Calculated properties

| Compound | Space group | Case | Theory | Remark | Result |
|---|---|---|---|---|---|
| tetragonal HfV$_{3}$N$_{4}$ | P4/mmm | at the lattice parameters of HfTi$_{3}$N$_{4}$ | GGA-PBE | doubtful | density of electronic states g(E) within roughly 0.2 eV on either side of the Fermi level 0.877 states/eV per atom; spin polarization P close to the Fermi level 22.31 %; maximum site-projected spin moment 1.039 μB |
| tetragonal ScAg$_{2}$ | I4/mmm | - | GGA-PBEsol | - | density of electronic states g(E) within roughly 0.2 eV on either side of the Fermi level 0.392 states/eV per atom; average Fermi velocity 5.204 10⁵ m/s; Drude plasma energy ħω_p averaged over directions 4.389 eV; free-carrier plasma energy in the ab plane 4.516 eV; free-carrier plasma energy in the c direction 4.124 eV; direction-averaged resistivity scaling figure of merit (ρ$_{0λ}$) 15.84 10⁻¹⁶ Ω m² |
| trigonal RuIrAgTi | P3m1 | - | r²SCAN | - | density of electronic states g(E) within roughly 0.2 eV on either side of the Fermi level 1.327 states/eV per atom; average Fermi velocity 2.508 10⁵ m/s; Drude plasma energy ħω_p averaged over directions 4.324 eV; free-carrier plasma energy in the ab plane 4.754 eV; free-carrier plasma energy in the c direction 3.298 eV; direction-averaged resistivity scaling figure of merit (ρ$_{0λ}$) 7.983 10⁻¹⁶ Ω m² |
| hexagonal ZnPt | P-6m2 | - | GGA-PBE | - | density of electronic states g(E) within roughly 0.2 eV on either side of the Fermi level 0.494 states/eV per atom; average Fermi velocity 7.181 10⁵ m/s; Drude plasma energy ħω_p averaged over directions 7.726 eV; free-carrier plasma energy in the ab plane 7.076 eV; free-carrier plasma energy in the c direction 8.885 eV; direction-averaged resistivity scaling figure of merit (ρ$_{0λ}$) 7.445 10⁻¹⁶ Ω m² |
| L12 Ni3Ge | Pm-3m | - | r²SCAN | doubtful: the average over energy may be far from the value at the Fermi level itself, and can even change the other way | density of electronic states g(E) within roughly 0.2 eV on either side of the Fermi level 0.583 states/eV per atom |
| hR3-calcium disilicide | - | +1.2% strain applied along the [1-100] axis | GGA-PBEsol | - | density of electronic states g(E) within roughly 0.2 eV on either side of the Fermi level 0.251 states/eV per atom; average Fermi velocity 4.111 10⁵ m/s; Drude plasma energy ħω_p averaged over directions 2.499 eV; direction-averaged resistivity scaling figure of merit (ρ$_{0λ}$) 37.94 10⁻¹⁶ Ω m²; strain energy per atom 1.084 meV atom⁻¹; σ$_{uniaxial}$ (tensile > 0) 1.351 GPa |
| C15 TaV$_{2}$ | - | +3% biaxial (001) strain at constant perpendicular cell length | DFT-LDA | - | density of electronic states g(E) within roughly 0.2 eV on either side of the Fermi level 1.307 states/eV per atom; strain energy per atom 34.93 meV atom⁻¹; mean biaxial stress (tension positive) 12.50 GPa |
| C15 ScAl2 | Fd-3m | - | r²SCAN | - | density of electronic states g(E) within roughly 0.2 eV on either side of the Fermi level 0.576 states/eV per atom |